Formula  Space group  Case  lab value  Functional  Remark  Result
monoclinic InGaAl₂O₆  Cm, No. 8  -  -  PBEsol+D3(BJ)  -  mh* (harmonic average over directions) 3.903 m₀
cubic BaTiO3  Pm-3m  +1% uniaxial strain along [110]  -  PBEsol  doubtful  mh* (harmonic average over directions) 1.106 m₀
trigonal In₃ScAl₂N₆  P31m, No. 157  -  -  AM05  -  mh* (harmonic average over directions) 0.555 m₀
monoclinic Y₃In₄N₇  C2/m, No. 12  -  -  PW91  doubtful  mh* (harmonic average over directions) 0.615 m₀
cubic Ba₂Ta₂O₇  Fd3̄m, No. 227  -  -  PBE  doubtful  mh* (harmonic average over directions) 1.125 m₀
monoclinic HfTi₂SiO₈  Pm, No. 6  +3% uniaxial deformation along [010], cell otherwise fixed  -  r²SCAN  -  mh* (harmonic average over directions) 1.783 m₀; strain energy Es 13.05 meV/atom; σ (uniaxial, tension positive) 13.65 GPa
AgBP₂S₆  -  sheet, strained +1.5% along both in-plane axes  -  PBEsol+D3  doubtful: it relaxed to a cell whose proportions differ from the given one's by over 8%  mh* (harmonic average over directions) 0.770 m₀; strain energy Es 3.478 meV/atom; average in-plane stress (tensile positive) 1.163 N/m
rhombohedral LaYAl₂O₆  R32, No. 155  -  -  AM05  doubtful  mh* (harmonic average over directions) 0.972 m₀
cubic spinel zinc indate  -  ε_[111] = +1%, uniaxial  -  PBE  doubtful  mh* (harmonic average over directions) 1.625 m₀
CsRbBr2  P4/mmm  -  -  PBE  doubtful  mh* (harmonic average over directions) 1.393 m₀
cubic BST 50/50  Fm3̄m, No. 225  under biaxial strain of +1% in the (001) plane  -  GLLB-SC  doubtful  mh* (harmonic average over directions) 1.312 m₀
monoclinic aluminium tantalate  C2/m, No. 12  ε_[010] = -1.5%, uniaxial  -  r²SCAN  -  mh* (harmonic average over directions) 2.625 m₀; strain energy Es 2.752 meV/atom; σ (uniaxial, tension positive) -4.783 GPa
trigonal GaAl₅N₆  P31m, No. 157  -  -  RPBE+D3  -  mh* (harmonic average over directions) 0.679 m₀
rhombohedral CaSrF₂I₂  R3̄m, No. 166  -  -  PBEsol  -  mh* (harmonic average over directions) 0.618 m₀
tetragonal Cs₂Cu₂TiSe₄  P4₂/mcm, No. 132  -  -  r²SCAN  -  mh* (harmonic average over directions) 0.971 m₀
Al4Sb3As  P-43m  -  -  PBEsol  -  mh* (harmonic average over directions) 0.175 m₀; G_Hill 31.21 GPa; Hill Young's modulus EH 79.24 GPa; C11 86.30 GPa; C12 42.86 GPa
GeSi6C7  R3m  -  -  PBEsol  -  mh* (harmonic average over directions) 0.617 m₀
orthorhombic tantalum(V) oxide  Pmmn, No. 59  -  -  mBJ  doubtful  mh* (harmonic average over directions) 2.829 m₀
monoclinic GeSi₃O₈  C2/m, No. 12  under biaxial strain of -1% in the (010) plane  -  PBE  -  mh* (harmonic average over directions) 1.272 m₀; strain energy Es 2.383 meV/atom; average in-plane normal stress (+ tensile, − compressive) -4.457 GPa
tetragonal BaSrHf₂O₆  P4/mmm, No. 123  under biaxial strain of +0.8% in the (110) plane  -  PBEsol  doubtful  mh* (harmonic average over directions) 1.189 m₀
orthorhombic Sn₂ZrTiO₆  Pmm2, No. 25  ε_[010] = -1.5%, uniaxial  -  PBEsol  doubtful  mh* (harmonic average over directions) 0.449 m₀
orthorhombic GaAl₂N₃  Immm, No. 71  ε_[100] = +0.8%, uniaxial  -  PBEsol  -  mh* (harmonic average over directions) 0.720 m₀; strain energy Es 0.794 meV/atom; σ (uniaxial, tension positive) 3.765 GPa
HfCl4  P2/c  -3% uniaxial strain along [001], other dimensions held  -  optB88-vdW  doubtful  mh* (harmonic average over directions) 2.413 m₀
rhombohedral SnGe₄STe₄  R3m, No. 160  -  -  r²SCAN+rVV10  doubtful  mh* (harmonic average over directions) 0.101 m₀
monoclinic hafnium trisulphide  P2₁/m, No. 11  under biaxial strain of +1.5% in the (001) plane  -  PBE+D3(BJ)  doubtful  mh* (harmonic average over directions) 0.829 m₀
orthorhombic Al₂B₂N₃As  Pmm2, No. 25  cell parameters taken from Al₂B₂N₃P  -  PBE  -  mh* (harmonic average over directions) 0.668 m₀
brookite titania  -  under biaxial strain of -1.6% in the (010) plane  unstrained TiO2 (anatase, I41/amd): hole mass = 0.8 m_e (298 K)  PBEsol  -  mh* (harmonic average over directions) 1.379 m₀; strain energy Es 4.829 meV/atom; average in-plane normal stress (+ tensile, − compressive) -4.330 GPa
tetragonal hafnium germanate  I4̄m2, No. 119  -  -  PBE  -  mh* (harmonic average over directions) 3.761 m₀
monoclinic SnPSe₃  P2₁/c, No. 14  ε_[100] = -1%, uniaxial  -  LDA  -  mh* (harmonic average over directions) 0.452 m₀; strain energy Es 0.295 meV/atom; σ (uniaxial, tension positive) -0.391 GPa
24R-carborundum  -  ε_[112̄0] = -0.75%, uniaxial  unstrained SiC (6H, P63mc): hole mass = 1 m_e  GFN1-xTB (tight binding)  -  mh* (harmonic average over directions) 0.914 m₀
KAgH2O2  Pma2  -  -  LAK  -  mh* (harmonic average over directions) 1.552 m₀
monoclinic MgCdZnO₃  Cm, No. 8  -  -  SCAN  -  mh* (harmonic average over directions) 0.675 m₀